Computed values

interstitial H in non-crystalline In2O3, averaged over sites
functional: HSE06 (relaxed in HSE06)
remark: a learned potential made the glass; not checked against measurements; in r2SCAN it would probably ionise first at some sites; a larger cell would probably lower r2SCAN's barrier at some sites
lowest single-jump barrier, M–H → M′–H, charge -1: 0.75 eV

tetragonal (P42/nmc) Hf0.5Zr0.5O2 with Y on 6.25% of the cation sites and compensating vacancies on 1.56% of the O sites, clamped to the polar phase's (111) plane at +1% biaxial strain, in its own lowest orientation, one quasi-random Hf15Zr15Y2O63 cell
functional: r²SCAN+rVV10
remark: not checked against measurements; the tetragonal cell is distorted, and is tetragonal only on average
pseudocubic short-axis length: 5.093 Å
intermediate-length cell edge in the pseudocubic setting: 5.104 Å
largest of the three pseudocubic cell lengths: 5.204 Å

TiSi2 (space group Fddd), Co migration by the vacancy mechanism, on Ti's site, paired with a vacancy of Ti, axes a < b < c
functional: RPBE on r²SCAN geometries
remark: the same calculation in r2SCAN missed its lab check; a structure wasn't relaxed in its final electronic state; an upper bound
diffusion activation energy at constant vacancy concentration: 3.51 eV

gas-phase reaction TaCl4(OEt) → TaHCl4 + MeCHO
functional: transition-state theory on CCSD(T)//PBE0-D3(BJ)
remark: not checked against measurements; the saddle lies below the separated products
log10 of the high-pressure-limit rate constant in s⁻¹ at 200 °C: -7.9
log10 of the high-pressure-limit rate constant in s⁻¹ at 300 °C: -4.2
log10 of the high-pressure-limit rate constant in s⁻¹ at 400 °C: -1.6

surface reaction WCl(ads) + H(ads) → W(ads) + HCl(ads) on W(110)
functional: harmonic transition-state theory on optB88-vdW//rev-vdW-DF2
remark: the same calculation in rev-vdW-DF2 missed its lab check on barriers; only an estimate, as no saddle converged
log10 of the site-normalized forward rate constant in s⁻¹ at unit coverages, 200 °C: -11.3
log10 of the site-normalized forward rate constant in s⁻¹ at unit coverages, 300 °C: -7.0
log10 of the site-normalized forward rate constant in s⁻¹ at unit coverages, 400 °C: -3.9
log10 k_b (s⁻¹ per site, unit coverages) at 300 °C: 12.6

amorphous In-Zn mixed oxide with a molar In-to-Zn ratio of 1:1, Zn atom (with a share of the trapped electrons; neighbours O at 1.93, 1.94 and 2.04 Å; nearest metal In at 2.82 Å; 1.92 Å from the defect) at an O vacancy (charge 0; the missing O was bonded to 3 In and 1 Zn; nearest metals Zn at 1.9 Å, In at 2.1 Å, In at 2.2 Å, In at 2.7 Å and Zn at 3.3 Å)
functional: LAK on r²SCAN geometries
remark: such values missed their lab check; a learned potential made the glass; the structure isn't a minimum in HSE06; it may ionize in a larger cell
⁶⁷Zn quadrupolar coupling constant C_Q: 29.4 MHz
η_Q: 0.40

aqueous cleavage of the Si-H bond of Si(OSiH3)(SiH3)2-H (a cluster model of silicon's native oxide) by water, 3 additional explicit water molecules, pure water, associative mechanism
functional: PBE0-D3(BJ)/SMD//B3LYP-D4
remark: this method missed its lab check
Gibbs energy of activation at 25 °C taken as the largest increase from the reactants or any preceding minimum: 88.5 kJ/mol
log10 of the per-bond transition state theory rate in s⁻¹ at 25 °C in pure H2O: -2.7

gaseous Mo(EtCp)2, name: bis(ethylcyclopentadienyl)molybdenum
functional: ωB97X-D3(BJ)
zero-point energy correction: 7.694 eV